First-principles data

Within r2SCAN, a (010)-oriented slab of Ga2PtY2 (about 8 Å thick (on the ordered crystal's own axes), with Al for the outermost Ga) is found to have a density of states within about 0.2 eV of the Fermi level of 0.736 states/eV per atom. W2Ir2ZrHf (Imm2) was studied in optB88-vdW (remark: doubtful: the cell and its end members may not have kept one structure), where its energy of mixing from HfZrW4 and HfZrIr4 in the F-43m structure equals -69.27 meV/atom. Within LDA, a 2D slab of ScGeTe3 (P21/m) (1 layer) is found to have a density of states within about 0.2 eV of the Fermi level of 0.403 states/eV per atom. The (11-20) facet of Sn7Ti10 (P-31m) (8.1 Å film) was studied in PBEsol, where its work function equals 4.1 eV. A Pb-for-Pt substitution (next to 2 Cu and 10 Pt) in CuPt7 (Fm-3m) (3.57% Pb) was studied in r2SCAN, where its density of states within about 0.4 eV of the Fermi level equals 1.038 states/eV per atom. The (100) surface of Sc2Al3Ge2 (C2/m) (9.6 Å film) was studied in HISS (remark: doubtful: it includes the strain energy of another functional's geometry), where its surface energy equals 1.3 J/m². Within PBEsol, AgScRbCsF6 (R3) is found to have a mean electronic relative permittivity of 2.594, a long-wavelength refractive index (mean over directions) of 1.610 and a birefringence (extraordinary less ordinary index) of 0.000. Within HSE06, NaGeSbO5 (C2/c) is found to have a calculated widest gap near the Fermi level of 4.153 eV and a calculated gap between filled and empty levels of 4.153 eV. Within rev-vdW-DF2, Sn2PtPdS8 (P-1) is found to have a mean electron mass of 0.59 electron masses. The (110) facet of Al4Co2Ru3Nb (P4mm) (8.5 Å film) was studied in MACE-MPA-0 (machine-learned potential), where its surface energy equals 2.0 J/m². Within LDA, the (110) facet of SnAgMg (I4/mmm) (9.0 Å film) is found to have a work function of 3.9 eV. Within r2SCAN, a Sn-for-Pb substitution in TiRu2PbO6 (R3) (1 in 4) is found to have a substitution energy of -0.3 eV.